Task: estimate the PBEsol+D3(BJ) result for Al2TeSe4 (I4/m).
Answer: C44 25.08 GPa, ν_VRH 0.184, polycrystalline longitudinal sound velocity 3.806 km/s, polycrystalline transverse sound velocity 2.368 km/s and elastic-constant Debye temperature T_D 272.1 K

Q: What does DFT-HSE06 give for BeZn3Se4 (R3m)?
A: The theoretical bandgap is 2.76 eV.

Task: estimate the MACE-MPA-0 (machine-learned potential) result for VCr2SiC4 (P3m1).
Answer: mean atomic volume 10.2 Å³ per atom

Q: What does DFT-HSE06 give for HfTiMoNi (P4mm) (constrained to the HfTiMoPd lattice)?
A: The theoretical bandgap is 0.00 eV.